When a nanosheet of In₃Ga₃Se₂STe₃ is calculated with HSE06 (remark: doubtful), the electron affinity (EA) is 4.1 eV.
When IrO₂ (#136) is calculated with revPBE, the density of states N(E) averaged over approximately EF ± 0.4 eV is 0.496 states/eV per atom.